Simulation summary

Bi2Sb2S3Te3 (Pm), sheet, 1 layer; rVV10; mean electron mass 0.14 electron masses
RhIr3Ca2P4 (No. 21); v2-sregTM; density of states within about 0.4 eV of the Fermi level 0.425 states/eV per atom